Calculated properties

r2SCAN shifted to the HSE06 gap gives tri-alpha-PbO2-type zinc tantalate a long-wavelength refractive index of 2.15, an electronic part of the relative permittivity (εel) of 4.63, a real refractive index (589 nm) of 2.20, a Δn(λ → ∞) of 0.062, a Δn at 589 nm of 0.071 and a reciprocal dispersive power of 31.